Calculated properties

TASK on r2SCAN geometries predicts that 3C-SiC (F-43m) with Tl on 3.12% of the Si sites (1.5×10²¹ cm⁻³) (periodic array of neutral dopants, at the undoped r2SCAN lattice, no spin-orbit coupling) (remark: not checked against measurements; its carriers are neither clearly free nor bound) has a shift of the conduction band edge on doping (aligned at the host's cores) of 0.174 eV, a spectral weight kept by the conduction band edge of 93 %, a share of the conduction band edge on Tl of 3.2 % and a spin splitting of the conduction band edge (minority minus majority) of 0.006 eV. HSE06 on r2SCAN geometries gives ZnO (P63mc) with Mn on 2.78% of the Zn sites (1.2×10²¹ cm⁻³) (periodic array of neutral dopants, at the undoped r2SCAN lattice, no spin-orbit coupling) (remark: not checked against measurements) a shift of the conduction band edge on doping (aligned at the host's cores) of 0.028 eV, a spectral weight kept by the conduction band edge of 99 %, a share of the conduction band edge on Mn of 1.1 % and a spin splitting of the conduction band edge (minority minus majority) of 0.035 eV. TASK on r2SCAN+rVV10 geometries predicts that Fe-doped 2H-WSe2 (P63/mmc) with 4.17% of W sites substituted (6.7×10²⁰ cm⁻³) (bulk layered crystal, periodic array of neutral dopants, at the undoped r2SCAN+rVV10 lattice, site symmetry -6m2, no spin-orbit coupling) (remark: not checked against measurements; another form is close in energy, and other methods may prefer it) has a shift of the conduction band edge on doping (aligned at the host's cores) of 0.047 eV, a spectral weight kept by the conduction band edge of 83 %, a share of the conduction band edge on Fe of 5.5 % and a spin splitting of the conduction band edge (minority minus majority) of -0.122 eV. LAK on r2SCAN geometries gives indium-doped diamond (Fd-3m, 3.12% of C sites substituted, 5.5×10²¹ cm⁻³) (periodic array of neutral dopants, at the undoped r2SCAN lattice, no spin-orbit coupling) (remark: not checked against measurements; its carriers are neither clearly free nor bound) a shift of the conduction band edge on doping (aligned at the host's cores) of 0.166 eV, a spectral weight kept by the conduction band edge of 73 % and a share of the conduction band edge on In of 5.5 %. r2SCAN gives P63mc GaN containing 1.2×10²¹ cm⁻³ of Ca_Ga substitutional defects (2.78% of Ga sites) (periodic array of neutral dopants, at the undoped r2SCAN lattice, no spin-orbit coupling) (remark: not checked against measurements; its carriers are neither clearly free nor bound) a shift of the conduction band edge on doping (aligned at the host's cores) of 0.081 eV, a spectral weight kept by the conduction band edge of 97 %, a share of the conduction band edge on Ca of 0.2 % and a spin splitting of the conduction band edge (minority minus majority) of 0.018 eV. r2SCAN gives the 4H polytype of SiC (P6₃mc) in which beryllium occupies 1.56% of the silicon sites (7.6×10²⁰ dopants per cm³) (periodic array of neutral dopants, site beside 4 C (hexagonal), at the undoped r2SCAN lattice, site symmetry 3m, no spin-orbit coupling) (remark: not checked against measurements; another form is close in energy, and other methods may prefer it; its carriers are neither clearly free nor bound) a shift of the conduction band edge on doping (aligned at the host's cores) of 0.075 eV, a spectral weight kept by the conduction band edge of 99 %, a share of the conduction band edge on Be of 0.1 % and a spin splitting of the conduction band edge (minority minus majority) of 0.007 eV. TASK on r2SCAN geometries gives 3C-SiC (space group F-43m) doped with 3.0×10²¹ cm⁻³ Cd occupying 6.25% of the Si sites (periodic array of neutral dopants, at the undoped r2SCAN lattice, no spin-orbit coupling) (remark: not checked against measurements; its carriers are neither clearly free nor bound) a shift of the conduction band edge on doping (aligned at the host's cores) of 0.380 eV, a spectral weight kept by the conduction band edge of 86 %, a share of the conduction band edge on Cd of 7.7 % and a spin splitting of the conduction band edge (minority minus majority) of 0.041 eV.